formula	system	theory	remark	free energy of the pre-reaction complex with respect to the isolated reactants at 25 °C [kJ mol⁻¹]	free energy of the adduct intermediate relative to the isolated reactants at 25 °C [kJ mol⁻¹]	ΔG of the product complex vs. separated reactants (25 °C) [kJ mol⁻¹]
hydrolysis of the Si–O bond in the SiO<sub>2</sub> cluster model Si(OH)<sub>3</sub>-OSi(OH)F<sub>2</sub> by H2O in aqueous solution	associative route in pure H₂O, 3 explicit waters in addition to the reactants	r2SCAN-D4/SMD//B3LYP-D4	this method missed its lab check	-9.1	54.5	3.0